DFT results

According to DFT (r2SCAN), monoclinic Ti-Cu-Zn compound Ti3Cu2Zn in P2/m has a magnetic moment per atom of 0.49 Bohr magnetons per atom.
At the DFT (r2SCAN) level, tetragonal ordered Ba1.5Ca0.5Zn in P4/mmm shows a magnetic moment per atom of 0.00 Bohr magnetons per atom.
At the MS2 level, half-Heusler NiTiSb shows a magnetic moment per atom of 0.00 Bohr magnetons per atom.
At the r²SCAN+rVV10 level, monoclinic sodium magnesium protactinium telluride (Na2MgPaTe4) in P2/m shows a magnetic moment per atom of 0.00 Bohr magnetons per atom.
At the DFT (r2SCAN) level, tetragonal Cu2YCeO2S2 in P4mm shows a magnetic moment per atom of 0.12 Bohr magnetons per atom.
At the r²SCAN+U+rVV10 level, monoclinic titanium difluoride in Pc shows a magnetic moment per atom of 0.00 Bohr magnetons per atom.
At the DFT (r2SCAN) level, monoclinic Cr-Ni-Pd compound CrNi3Pd4 in C2/m shows a magnetic moment per atom of 0.41 Bohr magnetons per atom.
According to vdW-DF-cx, diyttrium carbide electride has a magnetic moment per atom of 0.12 Bohr magnetons per atom.
At the r²SCAN+U level, orthorhombic strontium chromium oxide (Sr2CrO4) in Cmce shows a magnetic moment per atom of 0.00 Bohr magnetons per atom.
According to DFT (r2SCAN), Ba5Si2Bi in I4/mcm has a magnetic moment per atom of 0.00 Bohr magnetons per atom.
At the DFT (r2SCAN) level, orthorhombic Y7AsP5 in Cmcm shows a magnetic moment per atom of 0.00 Bohr magnetons per atom.
At the DFT (r2SCAN) level, monoclinic manganese arsenide (Mn4As3) in C2/m shows a magnetic moment per atom of 0.00 Bohr magnetons per atom.
At the DFT (r2SCAN) level, orthorhombic strontium copper silicide (Sr2CuSi) in Amm2 shows a magnetic moment per atom of 0.00 Bohr magnetons per atom.
At the r²SCAN+rVV10 level, tetragonal barium iridium germanide (BaIrGe) in P4/nmm shows a magnetic moment per atom of 0.00 Bohr magnetons per atom.
At the r²SCAN+rVV10 level, monoclinic Ba8N2S in C2/m shows a magnetic moment per atom of 0.00 Bohr magnetons per atom.
According to r²SCAN+rVV10, monoclinic barium arsenide (Ba8As5) in C2/m has a magnetic moment per atom of 0.00 Bohr magnetons per atom.
At the DFT (r2SCAN) level, triclinic La-Y-Ru compound LaY3Ru in P-1 shows a magnetic moment per atom of 0.00 Bohr magnetons per atom.
According to r²SCAN+rVV10, monoclinic K8I3Cl4 in C2/m has a magnetic moment per atom of 0.00 Bohr magnetons per atom.
At the r²SCAN+U level, monoclinic yttrium nickel rhodium oxide (Y2NiRhO6) in C2/m shows a magnetic moment per atom of 0.00 Bohr magnetons per atom.
According to DFT (r2SCAN), Ba2Mg3Zn2 in C2/m has a magnetic moment per atom of 0.02 Bohr magnetons per atom.
At the r²SCAN+rVV10 level, CaFeSi in Cmme shows a magnetic moment per atom of 0.00 Bohr magnetons per atom.
According to r²SCAN+D3, tetragonal ytterbium phosphate in I4_1/amd has a magnetic moment per atom of 0.17 Bohr magnetons per atom.
According to r²SCAN+rVV10, Li(O2)4 in R-3m has a magnetic moment per atom of 0.33 Bohr magnetons per atom.
At the DFT (r2SCAN) level, monoclinic Ba-Sr compound Ba5Sr2 in C2/m shows a magnetic moment per atom of 0.00 Bohr magnetons per atom.
According to DFT (r2SCAN), triclinic lithium lead manganese oxide (Li3PbMnO6) in P1 has a magnetic moment per atom of 0.00 Bohr magnetons per atom.
According to r²SCAN+rVV10, monoclinic rubidium scandium neptunium sulfide (Rb2ScNpS4) in P2/m has a magnetic moment per atom of 0.00 Bohr magnetons per atom.
According to DFT (r2SCAN), monoclinic calcium lanthanum nitride (Ca2La2N3) in C2/m has a magnetic moment per atom of 0.00 Bohr magnetons per atom.
At the DFT (r2SCAN) level, tetragonal Ba-Mg-Ir-Al compound BaMg2IrAl in P4/mmm shows a magnetic moment per atom of 0.00 Bohr magnetons per atom.
At the DFT (r2SCAN) level, monoclinic Sr-Ca-Al compound SrCa2Al2 in C2/m shows a magnetic moment per atom of 0.00 Bohr magnetons per atom.
At the DFT (r2SCAN) level, monoclinic CoAgIO6 in C2 shows a magnetic moment per atom of 0.00 Bohr magnetons per atom.
According to DFT (r2SCAN), cubic copper chromium rhodium selenide (CuCr4RhSe8) in F-43m has a magnetic moment per atom of 0.70 Bohr magnetons per atom.
According to r²SCAN+rVV10, monoclinic Ba3NS in C2/c has a magnetic moment per atom of 0.00 Bohr magnetons per atom.